We ran DFT-PBEsol on rutile GeO2 and found that its theoretical bandgap is 1.57 eV. Experiment gives GeO2 (P42/mnm) a band gap of 4.68 eV (rutile). We ran HSE06@PBE on Ba6SiGeO10 in I-42m and found that its theoretical bandgap is 4.96 eV. When orthorhombic tridymite (SiO2) in C2221 is calculated with PBE+D3(BJ), the theoretical bandgap is 5.52 eV. Measurements on SiO2 (amorphous, fused silica) find a band gap of 9.0 eV (298 K). When CuZnS2 (010) in Pmc21, no. 26 (13.0 Å thick film) is calculated with DFT-PBE, the theoretical bandgap is 0.00 eV.